Calculated properties

Sr5Cu2O8 (#139), neutral N interstitial defect, 45-atom host supercell by r2SCAN meta-GGA → total magnetic moment per cell 1 μB, largest atomic spin magnetic moment 0.501 μB
Ru3RhAl4 (#139), (100) facet, 4.2 Å thick film by DFT (PBEsol) → γ_surf 2.64 J/m²
ZnGa4Al5 (#10) by r2SCAN meta-GGA → volume per atom 16.2 Å3/atom
Co3NiGe8 (#5) by r2SCAN+rVV10 → DOS within ~0.4 eV of E_F 0.316 states/eV per atom
WMoSeTe3, sheet by r2SCAN meta-GGA → a-axis length 3.495 Å, length of lattice vector b 6.056 Å, thickness between the outermost atoms 3.663 Å
Mn2Ni3Ge (#166), neutral O interstitial defect, 24-atom cell, μ_i = μ_i(pure element) by DFT (PBEsol) → formation energy -0.88 eV
V2Mo (I4/mmm), (110) surface, 12.8 Å film by DFT-LDA (remark: doubtful: it includes the strain energy of another functional's geometry) → γ_surf 3.02 J/m²
SrNiF4, (010) film, about 7 Å thick (on the ordered crystal's own axes), with Cl for the outermost F by r2SCAN meta-GGA → largest atomic spin magnetic moment 1.721 μB
Zn4CdIn3Ga4 (#107) by r2SCAN meta-GGA → volume per atom 19.3 Å3/atom
Mg3Y3RhAgCu (#143), neutral N interstitial defect, 27-atom host supercell by optPBE-vdW → DOS within ~0.4 eV of E_F 0.692 states/eV per atom
β-Co2P2O7, (110) facet, 10.0 Å thick film by r2SCAN+rVV10 (remark: doubtful: it includes the strain energy of another functional's geometry) → γ_surf 0.65 J/m²
ScAsTe (#129), (100) facet, 3.9 Å thick film by HSE12s+SOC → calculated band gap 0.61 eV
KRuTeO6 (P312), (11-20) surface, 10.4 Å film by HSE06 hybrid DFT (remark: not the ground state) → ionisation energy 7.18 eV
WMoS2Se2, substitutional Cl impurity at the S site (next to 2 Mo and 1 W) in a sheet, 1 out of 12 by r2SCAN+rVV10 (remark: doubtful) → substitution energy E_sub 1.18 eV
HfWSi (#62), substitutional Ga impurity at the Si site, 1 out of 8 by r2SCAN meta-GGA → substitution energy E_sub 0.71 eV
RhPtCuAl (#216), substitutional Ni impurity at the Cu site, 1 out of 8 by r2SCAN meta-GGA → DOS within ~0.4 eV of E_F 0.423 states/eV per atom, spin polarisation of the electronic states near the Fermi level -20.05 %, largest atomic spin magnetic moment 1.006 μB
Ti4ZnAl11 (#99), substitutional Cd impurity at the Al site (site 4 of 7), Cd doping level: 9.09% by HSE06 hybrid DFT → DOS within ~0.4 eV of E_F 0.310 states/eV per atom
Mg2Pb2SnS5 (#166), (11-20) facet, 5.9 Å thick film by HSE06 hybrid DFT → electron affinity 3.58 eV
MgCd7SSe7 (#156) by r2SCAN meta-GGA → a-axis length 4.303 Å, c lattice constant 28.03 Å
Sc3SeS2 (#71), (001) facet, 5.6 Å thick film by r2SCAN meta-GGA → avg. NN distance r_NN 2.597 Å, extent of the slab's atomic coordinates along the surface normal 3.785 Å, minimum nearest-neighbour distance 2.543 Å
InGaAl2Sb4 (#38), neutral vacant Sb site (site 2 of 6), 32-atom host supercell by r2SCAN+D4 (remark: doubtful) → total magnetic moment per cell 0.331 μB, largest atomic spin magnetic moment 0.046 μB
ordered AlAs0.5Sb0.5 (#6), neutral interstitial Al, 24-atom cell, μ_i = μ_i(pure element) by DFT (PBEsol) → formation energy 2.15 eV
Pt2Pd2Sn, (100) thin film, thickness ≈ 9 Å, indexed as {100} in the underlying tetragonal cell by HSE06 hybrid DFT → work function φ 4.83 eV
SrMnGa2Ge (P2/m) by DFT (PBEsol) → DOS within ~0.4 eV of E_F 0.492 states/eV per atom, spin polarisation of the electronic states near the Fermi level 6.18 %, largest atomic spin magnetic moment 0.131 μB